SG4 gives InGa4AlP6 (P3m1) (remark: doubtful) a me* of 0.38 m0.

DFT-PBEsol gives CaHe2SnF6 (Fm-3m) a me* of 0.94 m0.

hybrid DFT (HSE06) gives ZnAgVO4 (I-4) a me* of 1.08 m0.

DFT (r2SCAN) gives RbCuS (P63/mmc) a me* of 0.19 m0.